Calculated properties

1. La2CuNbO6 (P21/c): HSE06 calculated bandgap energy 2.7 eV
2. Ba16Cu7ThHfTe7O48 (P4/mmm): r2SCAN+U D_calc 6.97 g/cm^3